Formula, Symmetry, Case, Theory, Valence band maximum below the vacuum level [eV]
rutile HfO₂, -, "(001) facet, 19.4-Å-thick slab", HSE06@PBE, 6.9
monoclinic BiSb₃Se₂Te₄, "Cm, #8", "(010) facet, 6.3-Å-thick slab", LDA, 5.1